Formula, Space group, System, Theory, Remark, Result
Mg5Zn3SSe7, R3m, -, PET-OMat-S (machine-learned potential), -, Hill-averaged shear modulus G_H 19.31 GPa; Hill-averaged Young's modulus 51.22 GPa; elastic constant C11 80.35 GPa; elastic constant C12 35.72 GPa; elastic constant C13 30.41 GPa; elastic constant C33 88.96 GPa
ordered TiCl₁.₅I₁.₅, #38, -0.5% uniaxial deformation along [100], PBE+D3(BJ), doubtful, electronic density of states near the Fermi level (within about 0.2 eV) 0.570 states/eV per atom; spin polarization P close to the Fermi level 50.12 %
MgCdW2O6, Pmn21, -2.4% biaxial strain in the (010) plane, DFT (PBEsol), -, a 7.031 Å; b-axis lattice constant 5.578 Å; lattice parameter c 5.398 Å; D_calc 9.418 g/cm3; average nearest-neighbour interatomic distance 2.004 Å; minimum distance from Mg to its nearest neighbors 1.935 Å
Ge₂BiSb₃Te₈, #160, -, PET-MAD-S 1.6 (machine-learned potential), without LO-TO splitting, maximum zone-center phonon frequency (no LO-TO splitting) 150 cm^-1
PbZnSTe, #123, P = 1 GPa, optB88-vdW, -, mean atomic volume 26.5 Å^3/atom
NaLiSn4As4, P2/m, "+1.6% biaxial strain in the (001) plane, other dimensions held", DFT (r2SCAN), -, average nearest-neighbour interatomic distance 2.765 Å; minimum distance from As to its nearest neighbors 2.700 Å; longest center-to-vertex distance in the As coordination polyhedron 3.056 Å
Hf₄C₃N, #221, "(001) plane strained biaxially by +2.4%, remaining dimensions unchanged", DFT (PBE), -, average nearest-neighbour interatomic distance 2.310 Å; minimum distance from Hf to its nearest neighbors 2.310 Å; longest center-to-vertex distance in the Hf coordination polyhedron 2.365 Å
Th₂PO₂I, #99, -, DFT (PBEsol), -, elastic constant C13 23.93 GPa; elastic constant C33 49.70 GPa; elastic constant C44 33.32 GPa; Poisson's ratio ν_H in the Hill approximation 0.164; polycrystalline longitudinal sound velocity 3.520 km s⁻¹; v_t (polycrystal) 2.232 km s⁻¹